According to r2SCAN, Co3Ta2Zn2 (R-3m) has a density of states at the Fermi energy of 0.36 per eV per atom.
At the r2SCAN level, Ca4InSi (C2/c) shows a density of states at the Fermi energy of 0.17 per eV per atom.